Calculated properties

formula  symmetry  case  method  remark  result
Pd4CrTi  C2/m, #12  -  GGA-PBEsol  not the ground state  mass density 10.17 g cm⁻³; ⟨d_NN⟩ 2.678 Å; a 4.632 Å; lattice parameter b 8.324 Å; length of lattice vector c 4.627 Å; ∠(a, c) of the conventional cell 105.8 °
SnAuZr  P63mc, #186  -  r²SCAN  -  computed energy gap 0.00 eV
C6H21GaN3P  Cc, #9  -  PET-OMAD-S+D3(BJ) (machine-learned potential)  without LO-TO splitting  ω_max(Γ) 3039 1/cm
Ni4Pt5  C2/m, #12  -  EAM (force field)  -  G_H 56.95 GPa; Hill Young's modulus E_H 157.4 GPa; Poisson's ratio (Voigt–Reuss–Hill average) 0.382; polycrystalline longitudinal sound velocity 4.153 km/s; isotropic aggregate V_S 1.815 km/s; elastic Debye temperature θ_D 260.1 K
BaSiO3  P212121  at 1.5 GPa  rigid-ion Morse (force field)  -  cell volume per atom 15.9 Å3/atom
AlGaIn4N6  P3, #143  +4.5% [11-20]/[1-100] shear strain  CHGNet 0.3.0 (machine-learned potential)  -  strain energy 3.305 meV atom⁻¹; shearing stress (τ) 1.711 GPa
ScGe3S6H3  R3m, #160  -  TPSS  doubtful: it includes the strain energy of another functional's geometry  formation energy from the elements -0.24 eV per atom
HfMgSi2O7  C2, #5  -  HSE  -  strong-absorption onset (α = 10 μm⁻¹) 7.631 eV; reflectance R at λ = 589 nm 6.715 %; optical constant n at 589 nm 1.700; imaginary part of the refractive index at 589 nm 0.000; optical constant n at 193 nm 1.920; imaginary part of the refractive index at 193 nm 0.000